First-principles data

Calculations on Mn3Ba2As2O2 (space group I4/mmm) (in the unit cell of Ba2Zn3As2O2) with PBE yield a magnetic moment of 1.02 Bohr magnetons per atom.
Calculations on FeCrLa2O6 (space group P4/mmm) with PBE (remark: not the ground state) yield an atomic volume of 11.7 Å³ per atom.